Simulation summary

Calculations on TaV2WC4 [No. 25] with DFT (PBEsol) (remark: without LO-TO splitting) yield a highest zone-center phonon frequency of 710 cm-1. Calculations on NbOI2 [C2] with HSE06+D3(BJ) yield a highest zone-centre vibration of the computed cell of 507.6 cm⁻¹.